Calculated properties

We ran r²SCAN on an O atom (bonded to 3 Ga; 3.17 Å from the defect) at an O vacancy with two H 3.9 and 4.1 Å away (charge 0; as two H on metals; the missing O was bonded to 3 Ga; the metals nearest to the vacant site are Ga at 2.1 Å, Ga at 2.1 Å, Ga at 2.8 Å, Ga at 2.9 Å and Ga at 2.9 Å) in amorphous indium gallium oxide with an atomic In:Ga ratio of 1:5 (remark: not checked against measurements; a learned potential made the glass; includes a lasting rearrangement of the glass; with the core hole its sign may differ) and found that its initial-state O 1s binding energy relative to the average for oxygen in the defect-free film is 0.99 eV and its O 1s binding energy shift in the initial-state approximation, relative to the same atom without the defect is 0.05 eV.
When 2H-WS<sub>2</sub> (space group P63/mmc) doped with 2.3×10²¹ cm⁻³ fluorine occupying 6.25% of the sulfur sites (bulk layered, fixed cell of the undoped crystal (r2SCAN+rVV10), periodic neutral dopants, mirror-only m site, SOC excluded) is calculated with LAK on r²SCAN+rVV10 geometries (remark: not checked against measurements; another form is close in energy, and other methods may prefer it; other states lie between the host-like edges), the calculated bandgap shift upon doping, measured between the host-like band edges is 0.029 eV.
We ran PBEsol at r²SCAN's lattice on a defect pair of a La-for-Hf substitution and a H interstitial defect in monoclinic HfO<sub>2</sub> [P2<sub>1</sub>/c] (charge -2, C1 symmetry, local vibrational mode: the 3rd highest of 3) and found that its harmonic vibrational frequency (96-site supercell, single k-point) is 931 cm-1.
When a Cu-for-Ga substitution in wurtzite GaN [P6<sub>3</sub>mc] (charge -2, atom: N with 3 Ga at 1.88 Å and 1 Cu at 2.08 Å, 2.1 Å from the defect) is calculated with PBEsol ΔSCF on r²SCAN geometries (remark: such values missed their lab check), the ΔBE(N 1s) vs. defect-free bulk is -1.51 eV.
We ran HSE06-D3(BJ)//r²SCAN+rVV10 on the reaction GeCl4(g) → GeCl3* + Cl* (dissociative adsorption; GeCl3 goes to the Sn atom and Cl to the Ge atom) at neighbouring atoms of two dimers in one row (bare Ge and bare Sn) on Ge(001)-(2×1):H surface, apart from the reacting sites (2.56 nm² surface cell) (remark: r2SCAN+rVV10 missed its lab check on barriers; a lower path may exist) and found that its surface reaction barrier from the adsorbed reactant, E<sub>act</sub> is 0.40 eV, its TS energy vs. separated reactants is -0.27 eV, its activation energy for the back reaction is 2.37 eV and its overall activation energy, largest rise from any state to a later one is 0.40 eV.
We ran GGA-PBEsol on the band of the antisymmetric C-H stretch of CH2 bonded to C and Zn (mixed with the antisymmetric C-H stretch of CH3 bonded to C; one mode per cell) at the reacting site before the step ZnEt* → Zn* + Et* (earlier: ZnEt2 dissociates at its bond to Et) on clean (0001) surface of ruthenium (cell area 1.0 nm²) (remark: such values missed their lab check in r2SCAN+rVV10) and found that its harmonic vibrational wavenumber ν̃ is 3015 cm-1.
When an O atom (bonded to 4 Zn; 3.43 Å from the defect) at interstitial H (charge +1; as a hydroxyl; nearest metals Ga at 2.4 Å, Zn at 2.4 Å, Zn at 2.5 Å, Zn at 2.9 Å and Zn at 3.0 Å) in amorphous Ga-Zn oxide (Ga:Zn = 1:2) is calculated with r²SCAN (remark: such values missed their lab check; a learned potential made the glass; includes a lasting rearrangement of the glass; the sign means little, as η is near 1), the C_Q(¹⁷O) is 1.46 MHz and the electric field gradient asymmetry parameter is 0.97.
We ran HSE06 on r²SCAN geometries on an O atom (bonded to 3 In and 1 Ga at 1.87 to 2.31 Å) in amorphous indium gallium oxide with an atomic In:Ga ratio of 1:1 (pristine, quenched model 8) (remark: such values missed their lab check; a learned potential made the glass) and found that its C_Q(¹⁷O) is -3.38 MHz.
We ran HSE on a Fe-for-Si substitution in 3C-SiC [F-43m] (3C polytype, charge 0, spin 2, about C3v symmetry, nucleus: Si with 4 C at 1.86 to 1.89 Å, 3.09 Å from the atom with the most spin, mean of 6 alike) (remark: may be spin-contaminated; the isotropic part lacks core polarization) and found that its ²⁹Si isotropic hf coupling (A<sub>xx</sub> + A<sub>yy</sub> + A<sub>zz</sub>)/3 is -5.47 MHz and its anisotropic ²⁹Si hyperfine constant b (A∥ = a + 2b) is -0.78 MHz.
We ran r²SCAN on an O atom (bonded to 4 In; 2.58 Å from the defect) at an O vacancy holding one H (charge +1; as H on metal; the missing O was bonded to 4 In; nearest metals In at 2.1 Å, In at 2.2 Å, In at 2.3 Å, In at 2.8 Å and In at 3.8 Å) in amorphous mixed oxide of indium, gallium and zinc in the atomic proportions 4:1:1 (remark: not checked against measurements; a learned potential made the glass; without the cell's charged background, about 0.2 eV higher per unit of positive charge; with the core hole its sign may differ) and found that its initial-state O 1s binding energy relative to the average for oxygen in the defect-free film is 0.31 eV and its O 1s binding energy shift in the initial-state approximation, relative to the same atom without the defect is 0.32 eV.
We ran r²SCAN on the recoil ejection of OSiF2(OH) from the surface of reconstructed amorphous SiO<sub>2</sub> with free OH, plus 5.5 HF per nm² (OSiF<sub>2</sub>(OH) launched as a whole along the outward normal, its O having 1 bond to surface Si and lying 2.54 Å below the outermost atom, 1.45 nm² surface cell, T = 0 K) (remark: a learned potential made the glass) and found that its O–Si bond length to the surface before the recoil is 1.61 Å, its mean oxygen-silicon bond length within the group before the kick is 1.60 Å, its mean fluorine-silicon bond length within the group before the kick is 1.58 Å, its O-H interatomic distance within the group, before the kick is 1.03 Å, its summed Bader atomic charges of the moiety before the momentum kick is -0.83 e and its pre-recoil Bader charge Q<sub>B</sub> of the O that receives the kick is -1.61 e.
When cleavage through a sheet of P on Si sites in the (111) plane of Si [Fd-3m] (7.8 P per nm² or 1 per primitive cell of the plane, neutral cell, cut between atomic planes 2.36 Å apart) is calculated with HSE06 on r²SCAN geometries (remark: not checked against measurements), the segregation energy per P atom from the bulk to the relaxed fracture surface (negative for an embrittler) is -1.63 eV, the relative change in relaxed work of separation with respect to the pure crystal is -63.5 % and the relaxed W<sub>sep</sub> (total for the two surfaces) is 1.168 J m-2.
We ran HSE06 on r²SCAN geometries on a Zn atom (bonded to 4 O at 1.92 to 2.02 Å) (the lower in coupling of 2 such) in amorphous gallium zinc oxide with an atomic Ga:Zn ratio of 1:1 (pristine, quenched model 4) (remark: such values missed their lab check; a learned potential made the glass) and found that its zinc-67 quadrupolar coupling C_Q is -20.5 MHz.
When P on O's site in beta-Ga2O3 [C2/m] (on the O site with 4 Ga neighbours at a mean 2.01 Å, net spin 1 μB at charge +4 and 0 μB at charge +3) is calculated with DD-r²SCAN (remark: it has rearranged away from the named sites; one charge is never the lowest (negative U); the same atoms are lower as another defect; an unsure charge correction; one vibration describes it poorly; such values missed their lab check), the Huang-Rhys parameter for charge state +4, from the relaxed geometry of charge state +3 is 45, the effective phonon energy ħΩ in charge state +4, along the +4/+3 configuration coordinate is 27 meV, the Huang-Rhys parameter for charge state +3, from the relaxed geometry of charge state +4 is 64, the effective phonon energy ħΩ in charge state +3, along the +4/+3 configuration coordinate is 28 meV and the PL band width W(0 K) for electron capture by the +4 state is 0.42 eV.
We ran binary-encounter-Bethe (BEB) theory on G0W0 levels//ωB97X-D3(BJ) on gaseous SnBr3 (name: tin tribromide) (remark: not checked against measurements) and found that its ionization rate constant K<sub>iz</sub> for Maxwellian electrons at T<sub>e</sub> = 2 eV is 6e-16 m³/s, its ionization rate constant K<sub>iz</sub> for Maxwellian electrons at T<sub>e</sub> = 3 eV is 4.9e-15 m³/s, its ionization rate constant K<sub>iz</sub> for Maxwellian electrons at T<sub>e</sub> = 5 eV is 3e-14 m³/s and its ionization rate constant K<sub>iz</sub> for Maxwellian electrons at T<sub>e</sub> = 10 eV is 1.4e-13 m³/s.
When a bilayer of GaSe-type Ga2SSe (S-Ga-Ga-Se from the bottom) on H-MoTe2 in AbA CaaC stacking (sites lettered from the bottom, anions in capitals, strained to a common lattice) is calculated with LDA (remark: not checked against measurements), the valence band maximum with respect to the top-surface vacuum level is -4.969 eV and the CBM vs. vacuum (top surface) is -3.922 eV.
We ran PBE0-D3(BJ)//ωB97X-D3(BJ) on the gas-phase protolysis Ta(CH3O)5 + N2H4 → Ta(NH2NH)(CH3O)4 + CH3OH (remark: the same calculation in ωB97M-V missed its lab check on activation energies; the saddle lies below the separated products) and found that its H(TS) − H(separated reactants) at 298 K on the singlet (S = 0) surface is 4.2 kJ/mol.
When CoAl [Pm-3m] (pure shear stress on the (123) plane in the [-1-11] direction) is calculated with r²SCAN, the stored elastic energy under 1.4% shear deformation is 0.8 meV atom⁻¹, the stored elastic energy under 3.5% shear deformation is 4.9 meV atom⁻¹, the stored elastic energy under 7% shear deformation is 18.3 meV atom⁻¹, the stored elastic energy under 10.5% shear deformation is 38.3 meV atom⁻¹, the stored elastic energy under 14% shear deformation is 63.6 meV atom⁻¹ and the stored elastic energy under 17.5% shear deformation is 92.8 meV atom⁻¹.
When one Cd atom on free-standing monolayer 1T-TiS2 with one S vacancy in the upper face (where it lands from above, in a periodic sheet of 47 atoms) is calculated with r²SCAN+rVV10, the work function on the adatom side of the sheet is 5.36 eV.
When the transition state for the gas-phase protolysis reaction GeH<sub>4</sub> + CH<sub>3</sub>C(O)OH → GeH<sub>3</sub>OC(CH<sub>3</sub>)(O) + H<sub>2</sub> (singlet PES) is calculated with ωB97X-D3(BJ), the absolute value of the imaginary frequency is 1053 cm-1, the bond length d_Ge–H of the additional bond between the two reacting species is 2.31 Å, the order of the additional germanium-hydrogen bond between the two reacting species from Mayer analysis is 0.14 and the q<sub>Hirshfeld</sub> (first reactant fragment) is 0.07 e.
When 2H-WSe<sub>2</sub> (space group P63/mmc) doped with 2.0×10²¹ cm⁻³ chlorine occupying 6.25% of the selenium sites (bulk layered material, ordered neutral dopants, lattice constants fixed at pristine r2SCAN+rVV10 values, SOC neglected) is calculated with HSE06 on r²SCAN+rVV10 geometries (remark: this method missed its lab check), the free-carrier optical mass for light polarised along c (rigid-band host, equal electron concentration) is 0.566 mₑ and the optical effective mass perpendicular to the c axis (undoped host, rigid bands, same electron concentration) is 0.591 mₑ.
When an O atom (bonded to 2 Ga and 1 Zn; 2.70 Å from the defect) at interstitial H (charge -1; as H on metal; nearest metals Ga at 1.7 Å, Ga at 1.9 Å, Ga at 2.8 Å, Ga at 2.9 Å and In at 3.3 Å) in amorphous mixed oxide of indium, gallium and zinc in the atomic proportions 3:2:1 is calculated with LAK on r²SCAN geometries (remark: such values missed their lab check; a learned potential made the glass; usually not the lowest form at this charge), the C_Q(¹⁷O) is 5.27 MHz.
We ran RPBE on r²SCAN geometries on a Zn-for-Ir substitution in IrAl [Pm-3m] (remark: not checked against measurements) and found that its heat of solution of zinc (references: bulk Zn and bulk Ir) is 1.90 eV.
When the product complex of the gas-phase abstraction MoCl4 + SiCl3 → MoCl3 + SiCl4 (quartet) is calculated with ωB97M-V//ωB97X-D3(BJ) (remark: not checked against measurements), the enthalpy minus the summed enthalpies of the isolated reactants, all at 298 K is -158.3 kJ/mol.
We ran GGA-PBEsol on the Si adatom on the mixed Mo–Si termination of C11b MoSi<sub>2</sub>(103) (ideal bulk-truncated surface) (remark: not checked against measurements; this ideal face wouldn't be stable in equilibrium; may not be converged with the cell's size) and found that its effective formation energy for the stoichiometric composition of the bulk at 300 °C, relative to that bulk is 0.06 eV.
When an N atom (bonded to 2 C and Hf; one of 2 alike) of intact adsorbed Hf(NEtMe)4 on clean (111) surface of iridium (surface concentration Γ = 0.63 nm⁻²) is calculated with r²SCAN ΔSCF on r²SCAN+rVV10 geometries (remark: its lab check passed, but had no case like this), the N 1s binding energy (referenced to the Fermi level, calibrated to one measured line) is 397.22 eV.
We ran r²SCAN on a two-Si-coordinated N dangling bond with extra F near the interface of Si<sub>3</sub>N<sub>4</sub> and the polar faces of GaN (Si<sub>3</sub>N<sub>4</sub>/GaN interface #2 (N-polar, (000-1)), 2.5 Å on the amorphous Si<sub>3</sub>N<sub>4</sub> side) (remark: one site in one model; one charge is only metastable; the glass itself may hold the carrier; a lower structure may be missing; the passivant doesn't stay bonded at the defect; the defect moves or rebonds away from this site; the same calculation in HSE06 missed its lab check) and found that its thermodynamic charge-state transition energy (+2/+1) from the valence band top of GaN is 0.26 eV.
We ran HSE06 on r²SCAN geometries on an O atom (bonded to 2 Ga; to 2 Ga and 1 Zn without the defect; 1.68 Å from the defect) at interstitial H (charge -1; as a hydroxyl; nearest metals Zn at 2.4 Å, Zn at 2.4 Å, Ga at 2.6 Å, In at 2.7 Å and Ga at 3.0 Å) in amorphous mixed oxide of indium, gallium and zinc in the atomic proportions 1:3:6 (remark: such values missed their lab check; a learned potential made the glass; metals trap two of the electrons, and in HSE06 such forms are almost never as stable as charge +1; includes a lasting rearrangement of the glass) and found that its C_Q(¹⁷O) is -5.06 MHz.
When substitutional In on an Hf site near the amorphous HfO<sub>2</sub>/amorphous InGa<sub>3</sub>Zn<sub>2</sub>O<sub>8</sub> interface (1.5 Å from interface 1 in a-HfO<sub>2</sub>, coordinated by 5 O) is calculated with HSE (remark: one site in one model), the net spin magnetic moment in charge state 0 is 1 μB, the minimum bond length at the In atom (In–O bond), charge state 0 is 2.050 Å, the intrinsic atomic orbital (IAO) partial charge of In in charge state 0 is 1.21 e and the largest Hirshfeld atomic magnetic moment, on O, in charge state 0 is 0.59 μB.
We ran r²SCAN on PBEsol geometries on randomly placed S atoms on Cu sites in Cu [Fm-3m] (12.0 per 100 lattice sites) and found that its approximate Cu share of the projected DOS at the Fermi level is 89 % and its approximate S share of the projected DOS at the Fermi level is 11 %.
When the homogeneous gas reaction Ti(CH<sub>3</sub>)Cl<sub>3</sub> + CH<sub>3</sub> → Ti(CH<sub>3</sub>)Cl<sub>2</sub> + CH<sub>3</sub>Cl (abstraction route) is calculated with PBE0-D3(BJ)//ωB97X-D3(BJ) (remark: the same calculation in ωB97M-V missed its lab check on transition metals' reaction enthalpies), the ΔH<sub>r</sub>(T = 298 K) is 51.5 kJ/mol.
When F on O's site in amorphous In-Ga-Zn oxide (In:Ga:Zn = 5:1:6) (at an O site originally bonded to Zn at 1.91 Å, Zn at 1.93 Å, Zn at 1.94 Å, Zn at 1.98 Å) is calculated with r²SCAN (remark: a learned potential made the glass; not checked against measurements; one site in one model), the Fermi level, counted upwards from the conduction band minimum, at which the ion takes two electrons and parts into a neutral O vacancy and a distant ion (charge +1) is 0.73 eV.